Computed values

1. Si(111), with one F on each top Si atom, etch step (*Si)3Si• + CCl4(g) → (*Si)3SiCl + CCl3(g) (the dangling bond taking Cl from CCl4), 1.15 nm² cell: RPBE//r2SCAN+rVV10 (remark: r2SCAN+rVV10 missed its lab check on barriers; no saddle was found; semilocal DFT tends to lower or remove radicals' barriers; the barrier from the intact adsorbed state is unknown) overall barrier (largest rise from any state to a later one, desorption included) 0.00 eV
2. reactant complex of the gas-phase reaction HfCpCl3 + SiH3OH → Hf(OSiH3)CpCl2 + HCl, singlet; second reactant: a molecular model of a lone silanol, in its smallest model; surface modeled: silica: PBE0-D3(BJ)//ωB97X-D3(BJ) (remark: not checked against measurements) enthalpy at 298 K relative to the separated reactants -42.1 kJ/mol
3. [Al(HO2)2(H2O)4]⁺(aq), octahedral, singlet, ligand bound by 2 O, protonated at O ×2; ligand, in any protonation state: peroxide: B3LYP-D4/C-PCM with no outer waters O-H bond length of the most positive H 0.972 Å, zero-point energy 357.4 kJ/mol, coordination number of Al 6
4. monoclinic HfO2 in #14, Si_Hf-Cu_i complex, charge -1, C1 symmetry, local vibrational mode: the 2nd highest of 2, mainly a stretch of O-Si: RPBE at r2SCAN's lattice (remark: its lab check passed, but had no case like this; may lie within the host's longitudinal optical band) harmonic wavenumber 816 cm-1
5. a-Al2O3/a-InGa3Zn2O8 interface with a nearby oxygen vacancy, 6.7 Å into the amorphous InGa3Zn2O8 from interface 2, total charge +1, reaction: H in the O vacancy → the vacancy + H on a nearby anion: HISS + transition-state theory with a kT/h prefactor (remark: one path at one site in one model; more than one step, with one saddle converged; the products have a lower arrangement; not checked against measurements) log10 of the zero-point-corrected reverse rate per second (at 125 °C) -8.3, log10 of the zero-point-corrected reverse rate per second (at 400 °C) 0.6
6. polar orthorhombic (Pca21) Hf0.5Zr0.5O2 with Sc on 6.25% of the cation sites and compensating vacancies on 1.56% of the O sites, zero stress, single Hf15Zr15Sc2O63 SQS, homogeneous polarization switching via Pbcm, O ions crossing the cation planes: r2SCAN+rVV10 (remark: this method missed its lab check; real films switch at far lower fields) intrinsic coercive field from the path's steepest slope (forward) 17.0 MV/cm, intrinsic coercive field from the path's steepest slope (backward) 16.3 MV/cm
7. AlH2(ads) → AlH(ads) + H(ads) on NiAl(110) with mixed Al/Ni termination: r2SCAN+rVV10//rev-vdW-DF2 (remark: the same calculation in rev-vdW-DF2 missed its lab check) activation barrier from the adsorbed reactant 0.09 eV
8. bixbyite In2O3 in #206, V_In center, charge -3, on the In site with 6 O at 2.18 Å, atom: In with 6 O at 2.08 to 2.31 Å, 3.3 Å from the defect: PBEsol ΔSCF on r2SCAN geometries (remark: such values missed their lab check, which had only other elements) core-level In 3d binding-energy shift (relative to the same site in the perfect crystal) -1.20 eV, core-level In 3d binding-energy shift (relative to the mean over In's sites in the perfect crystal) -1.19 eV
9. CHCHCHC* dissociation to CHCHCH* + C* over the Si-terminated C54-TiSi2(111) slab: RPBE//rev-vdW-DF2 (remark: not checked against measurements; the surface itself rearranges) reaction energy (each species adsorbed separately) -0.07 eV
10. bare Mo(110) substrate, ordered monolayer of the alkyne C20H38 (R-C≡CH → RCC* + ½ H2, R = octadecyl), 3.58 molecules per square nanometre, with 1 in the computational cell: rev-vdW-DF2 number of gauche bonds in the tails 0 per cell, mean number of bonds to the surface 6 per molecule, mean bond length from the molecule's C to the surface's Mo 2.21 Å
11. the gas-phase dissociative electron attachment e⁻ + InH2(NH2) → InH(NH2)⁻ + H: B2GP-PLYP-D3(BJ)//ωB97X-D3(BJ) (remark: not checked against measurements; a structure keeps a stray imaginary mode) thermochemical threshold energy at 0 K 1.47 eV
12. Mg-Si co-doped wurtzite GaN with 25% Mg and 25% Si on the cation sites, 0 GPa, Ga24Mg12Si12N48 quasirandom supercell, single configuration, one polar domain: r2SCAN+rVV10 (remark: this method missed its lab check) piezoelectric constant d33 4.2 pm/V, piezoelectric constant d31 -1.9 pm/V, piezoelectric constant d15 -2.9 pm/V, piezoelectric constant d33,f of a clamped film (along c) 3.14 pm/V
13. Rh(111) surface under thermal ALD of Rh with RhCl3, NH3 and H2 supplied in turn, doses: 10 Pa for 2 s then 100 Pa for 10 s then 100 Pa for 10 s, with 5 s purges: a mean-field microkinetic model on RPBE//rev-vdW-DF2 (worse than guessing on published processes) (remark: this model missed its lab check; unlimited, CVD-like growth from an endless supply of gas) net Rh growth per cycle (200 °C) 3.4 atoms/nm², net Rh growth per cycle (300 °C) 42 atoms/nm², net Rh growth per cycle (400 °C) 960 atoms/nm²
14. α-cristobalite SiO2(101) with 4.9 single silanols per nm², Br atom (in Br2HHfS; bonded to Hf; one of 2 alike) of the adsorbed product of the step O-HfBr3* + H2S → O-HfBr2(SH)* + HBr (earlier: HfBr4 binds at O-H and loses Br as HBr), coverage 0.61 per nm²: r2SCAN+rVV10 (remark: the product may have lower forms) bond length Br-Hf 2.48 Å, height above the adsorbate-free surface's top heavy atom 2.8 Å
15. gas-phase dissociative ionization e⁻ + BMe2(iPr) → BMe2⁺ + iPr + 2 e⁻: CCSD(T)//ωB97X-D3(BJ) (remark: not checked against measurements) thermochemical threshold energy at 0 K 10.18 eV
16. cyclo[CH2CHCHCHCHCH]* → C6H6* + H* on Ru(0001): r2SCAN+rVV10//rev-vdW-DF2 (remark: the same calculation in rev-vdW-DF2 missed its lab check) activation barrier from the adsorbed reactant 0.51 eV
17. CaF2 in Fm-3m, vacancy of Ca next to a vacancy of F, in its lowest form at each charge: HSE (remark: not checked against measurements) relaxation volume (charge -1, Fermi level at the valence band top) 10.6 Å³, relaxation volume (charge -1, Fermi level at the conduction band bottom) -1.5 Å³, slope of the formation energy with tensile biaxial strain in the (001) plane (charge -1, Fermi level at the valence band top) -82 meV/%, slope of the formation energy with tensile strain under uniaxial stress along [110] (charge -1, Fermi level at the valence band top, minimum over orientations) -30 meV/%, slope of the formation energy with tensile strain under uniaxial stress along [110] (charge -1, Fermi level at the valence band top, maximum over orientations) -13 meV/%
18. 6-atom Ni cluster on the bare TiN(100) surface, unreacted on the surface: r2SCAN+rVV10 (remark: this method missed its lab check) energy of the heaped or upright form less the flat-lying form -0.52 eV
19. gas-phase dissociative ionization e⁻ + Sn(vinyl)2 → Sn(vinyl) + C2H3⁺ + 2 e⁻: r2SCAN-D4//ωB97X-D3(BJ) (remark: not checked against measurements) thermochemical threshold energy at 0 K 11.34 eV
20. amorphous gallium zinc oxide with an atomic Ga:Zn ratio of 5:1, O atom (bonded to 2 Ga and 1 Zn; 2.08 Å from the defect) at interstitial H (charge +1; as a hydroxyl; nearest metals Ga at 2.5 Å, Ga at 2.5 Å, Zn at 2.6 Å, Zn at 2.9 Å and Ga at 3.1 Å): HSE06 on r2SCAN geometries (remark: such values missed their lab check; a learned potential made the glass) quadrupole coupling C_Q of ¹⁷O 5.33 MHz
21. bare W(110), dichlorodimethylsilane adsorbed, 1.13 nm² cell: RPBE//r2SCAN+rVV10 (remark: not checked against measurements) molecular adsorption energy (negative if bound) 0.39 eV
22. amorphous indium zinc oxide with an atomic In:Zn ratio of 1:2, In atom (bonded to 5 O; 2.70 Å from the defect) at interstitial H (charge +1; as a hydroxyl; nearest metals Zn at 2.4 Å, Zn at 2.6 Å, Zn at 2.6 Å, In at 2.7 Å and Zn at 2.8 Å): LAK on r2SCAN geometries (remark: such values missed their lab check, which had only other elements; a learned potential made the glass) quadrupole coupling C_Q of ¹¹⁵In -280 MHz
23. low-k organosilicate glass (SiCOH) with a 1:3 CH3:Si ratio (Si30C10O55H30 supercell), one Kr atom, TS, bottleneck of a single cell, ring of 12 Si + 12 O, center 1.58 Å from nearest unperturbed host atom, min. contact Kr–H 2.65 Å: r2SCAN+rVV10 (remark: the glass is a bond-switching model) Bader charge of Kr 0.01 e, largest displacement of an atom of the glass 1.84 Å, strain energy of the glass 0.61 eV
24. Mo3Si in Pm-3n, Ti on Mo's site: PBEsol + defect scattering theory (remark: not checked against measurements) residual resistivity in the dilute limit 3.22 μΩ cm per at.%
25. 4H-SiC in #186, F_i-O_i complex, 4H polytype, charge 0, spin 1/2, about Cs symmetry, nucleus: Si with 4 C at 1.85 to 1.89 Å, 1.85 Å from the atom with the most spin, mean of 2 alike: HSE (remark: this charge is never the stable one; the isotropic part lacks core polarization) isotropic ²⁹Si hyperfine coupling a 10.3 MHz, axial ²⁹Si hyperfine coupling b (A∥ = a + 2b) -1.06 MHz
26. MnP-type RhSi: r2SCAN+rVV10//rev-vdW-DF2 harmonic enthalpy of formation at 298 K -0.850 eV/atom
27. surface decomposition of CH2NH* to CHNH* + H* on the Si termination of tetragonal-phase MoSi2(112): harmonic transition-state theory on r2SCAN+rVV10//rev-vdW-DF2 (remark: the same calculation in rev-vdW-DF2 missed its lab check on barriers) log10 of the forward rate constant in s⁻¹ (200 °C) 0.8, log10 of the forward rate constant in s⁻¹ (300 °C) 2.9, log10 of the forward rate constant in s⁻¹ (400 °C) 4.5, log10 of the backward rate constant in s⁻¹ (300 °C, per site at unit coverages) 4.9, log10 of the reaction probability per collision from the gas (300 °C) 0.0
28. transition state 3 in the aqueous-phase Si–O scission of the SiO2 model cluster Si(OSiH3)(OH)F-OSiH3 by H3PO4, 3 further explicit waters, etchant at 1 mol/L, associative path; at this point: Si-O breaks: B3LYP-D4/C-PCM Si-O distance (bond to the leaving group) 2.284 Å, magnitude of the imaginary frequency 127 cm-1
29. gas-phase dissociation InMePh⁻ → InPh⁻ + CH3: ωB97M-V//ωB97X-D3(BJ) (remark: not checked against measurements) dissociation energy at 0 K 2.25 eV
30. neutral O atom interacting with a neutral In atom in vacuum, energies in the center-of-mass system, collision at zero impact parameter, lowest state found: scalar-relativistic LDA (remark: not checked against measurements) distance of closest approach (at 1 eV) 1.431 Å, distance of closest approach (at 3 eV) 1.386 Å, distance of closest approach (at 10 eV) 1.280 Å, distance of closest approach (at 30 eV) 1.120 Å, distance of closest approach (at 100 eV) 0.885 Å, distance of closest approach (at 300 eV) 0.668 Å
31. clean copper (111) surface, reaction HfCl4 → HfCl3* + Cl* at a full inhibitor layer of (dimethylamino)dimethyl(octyl)silane (bound by SiMe2(nOct)(NMe2) → SiC12H28N* + ½ H2; 1.3 per nm²), less one molecule per cell,, in-plane cell area 1.48 nm²: r2SCAN+rVV10 reacting Hf-Cl distance at the transition state 3.22 Å, reacting Cl-Cu distance at the transition state 2.38 Å
32. amorphous indium gallium oxide with an atomic In:Ga ratio of 3:1, 12 O atoms (those within 4 Å of the defect) at an O vacancy holding one H (charge -1; as H on metal; the missing O was bonded to 3 In and 1 Ga; nearest metals In at 2.0 Å, Ga at 2.1 Å, In at 2.5 Å, In at 3.3 Å and In at 3.6 Å): r²SCAN (remark: not checked against measurements; a learned potential made the glass; it may ionize in a larger cell; metals trap two of the electrons, and in HSE06 such forms are almost never as stable as charge +1; includes a lasting rearrangement of the glass; without the cell's charged background, about 0.2 eV higher per unit of positive charge) mean initial-state O 1s binding-energy shift (relative to the same atoms without the defect) -0.09 eV